{"compound": "scandium ruthenium germanide (Sc4Ru7Ge6)", "space_group": "Im-3m, cubic", "system": "arsenic at the germanium position (As_Ge), 1 in 12", "method": "DFT (LDA)", "average DOS within approximately ±0.4 eV of the Fermi level [states/eV per atom]": 0.754}
{"compound": "RhCu2Zn5 intermetallic", "space_group": "C2/m, monoclinic", "system": "neutral rhodium on the zinc site (Rh_Zn) (next to 4 Rh and 8 Zn), 32-atom cell", "method": "r2SCAN+D3(BJ)+SOC", "average DOS within approximately ±0.4 eV of the Fermi level [states/eV per atom]": 0.273}
{"compound": "HfPtZn intermetallic", "space_group": "P2_1/m, monoclinic", "method": "DFT (r2SCAN)", "average DOS within approximately ±0.4 eV of the Fermi level [states/eV per atom]": 0.387}
{"compound": "Sn4Ge5Si7", "space_group": "Cm, monoclinic", "system": "neutral interstitial germanium (Ge_i), 32-atom cell", "method": "DFT-PBEsol", "average DOS within approximately ±0.4 eV of the Fermi level [states/eV per atom]": 0.244}
{"compound": "Y3VPd12 intermetallic", "space_group": "P4/mmm, tetragonal", "system": "neutral boron in an interstitial position (B_i), 32-atom cell", "method": "r2SCAN+D3(BJ)", "average DOS within approximately ±0.4 eV of the Fermi level [states/eV per atom]": 0.350, "spin polarization near the Fermi level [%]": 30.06, "net magnetic moment of the simulation cell (spin only) [Bohr magnetons]": 2.734, "highest spin moment of any atom [Bohr magnetons]": 1.697}
{"compound": "SrAg2Al2 intermetallic", "space_group": "Cmme, orthorhombic", "system": "germanium at the aluminum position (Ge_Al) (4-fold site), 1 in 12", "method": "DFT-PBEsol", "average DOS within approximately ±0.4 eV of the Fermi level [states/eV per atom]": 0.476}
{"compound": "PtZn2Al intermetallic", "space_group": "P6_3/mmc, hexagonal", "system": "germanium at the aluminum position (Ge_Al), 1 in 8", "method": "hybrid DFT (HSE06)", "average DOS within approximately ±0.4 eV of the Fermi level [states/eV per atom]": 0.172}
{"compound": "titanium iridium oxide (TiIr3O8)", "space_group": "R-3, rhombohedral", "system": "fluorine at the oxygen position (F_O) (next to 3 Ir), 1 in 16", "method": "optB88-vdW", "average DOS within approximately ±0.4 eV of the Fermi level [states/eV per atom]": 0.478}
{"compound": "Fe3Al", "space_group": "Fm-3m", "system": "neutral Al-on-Fe antisite (next to 8 Fe), 32-atom cell", "method": "r2SCAN+rVV10", "average DOS within approximately ±0.4 eV of the Fermi level [states/eV per atom]": 0.776, "spin polarization near the Fermi level [%]": -54.56, "net magnetic moment of the simulation cell (spin only) [Bohr magnetons]": 55.82, "highest spin moment of any atom [Bohr magnetons]": 2.681}
{"compound": "Hf2Zr4Nb2CN7", "space_group": "C2/m, monoclinic", "system": "middle pair", "method": "DFT (r2SCAN)", "average DOS within approximately ±0.4 eV of the Fermi level [states/eV per atom]": 0.347, "defect–defect interaction energy (negative if attractive) [eV]": 0.102}
{"compound": "vanadium chromium carbide (V2CrC2)", "space_group": "Cmc2_1, orthorhombic", "method": "DFT-PBEsol", "average DOS within approximately ±0.4 eV of the Fermi level [states/eV per atom]": 0.644, "excess enthalpy over a mechanical mixture of Cmcm Cr3C2 and Cmcm V3C2 [meV atom⁻¹]": 14.45}
{"compound": "Ti2NbMo5 intermetallic", "space_group": "I4/mmm, tetragonal", "system": "tantalum at the niobium position (Ta_Nb), 1 in 4", "method": "hybrid DFT (HSE06)", "average DOS within approximately ±0.4 eV of the Fermi level [states/eV per atom]": 0.856}
{"compound": "LaPtBN", "space_group": "P4/nmm, tetragonal", "system": "yttrium at the lanthanum position (Y_La), 1 in 8", "method": "hybrid DFT (HSE06)", "average DOS within approximately ±0.4 eV of the Fermi level [states/eV per atom]": 0.222}
{"compound": "AgCu2Al5 intermetallic", "space_group": "Cm, monoclinic", "system": "neutral aluminum-site vacancy (V_Al) (next to 8 Al and 5 Cu), 24-atom cell", "method": "DFT-PBEsol", "average DOS within approximately ±0.4 eV of the Fermi level [states/eV per atom]": 0.341}
{"compound": "layered perovskite Sr2RuO4", "space_group": "I4/mmm", "system": "K substituting for Sr, 1 in 10", "method": "DFT-PBEsol", "average DOS within approximately ±0.4 eV of the Fermi level [states/eV per atom]": 0.472}
{"compound": "C14 Be2W", "space_group": "P63/mmc", "system": "neutral H interstitial, 36-atom cell", "method": "DFT-PBEsol", "average DOS within approximately ±0.4 eV of the Fermi level [states/eV per atom]": 0.217}
{"compound": "Sc2HfIn3 intermetallic", "space_group": "P4/mmm, tetragonal", "system": "neutral hafnium on the indium site (Hf_In) (next to 4 Hf, 4 In and 4 Sc), 24-atom cell", "method": "DFT (r2SCAN)", "average DOS within approximately ±0.4 eV of the Fermi level [states/eV per atom]": 0.818}
{"compound": "Zr3CN", "space_group": "R3m, rhombohedral", "system": "molybdenum at the zirconium position (Mo_Zr) (next to 3 N), 1 in 21", "method": "r2SCAN+D3(BJ)", "average DOS within approximately ±0.4 eV of the Fermi level [states/eV per atom]": 0.497}
{"compound": "CaPd6In6 intermetallic", "space_group": "C2/m, monoclinic", "system": "neutral calcium on the indium site (Ca_In) (6-fold site), 26-atom cell", "method": "BEEF-vdW", "average DOS within approximately ±0.4 eV of the Fermi level [states/eV per atom]": 0.469}
{"compound": "Sr4CaAl9", "space_group": "R-3m", "system": "Ga substituting for Al (site 1 of 3), 3.7% Ga", "method": "DFT-PBEsol", "average DOS within approximately ±0.4 eV of the Fermi level [states/eV per atom]": 0.456}
{"compound": "Rh2Pd7 intermetallic", "space_group": "P-31m, trigonal", "method": "DFT-PBEsol", "average DOS within approximately ±0.4 eV of the Fermi level [states/eV per atom]": 1.709}
{"compound": "Y3Mn2Ni7 intermetallic", "space_group": "C2/m, monoclinic", "system": "cobalt at the manganese position (Co_Mn), 1 in 6", "method": "hybrid DFT (HSE06)", "average DOS within approximately ±0.4 eV of the Fermi level [states/eV per atom]": 0.393, "spin polarization near the Fermi level [%]": -20.73, "net magnetic moment of the simulation cell (spin only) [Bohr magnetons]": 24.18, "highest spin moment of any atom [Bohr magnetons]": 3.829}
{"compound": "Sn3Si3C4Ge2", "space_group": "Cm", "method": "DFT-PBEsol", "average DOS within approximately ±0.4 eV of the Fermi level [states/eV per atom]": 0.184}
{"compound": "SrAu4Zn6 intermetallic", "space_group": "P-6m2, hexagonal", "system": "cadmium at the gold position (Cd_Au) (9-fold site), 25% Cd", "method": "DFT-PBEsol", "average DOS within approximately ±0.4 eV of the Fermi level [states/eV per atom]": 0.353}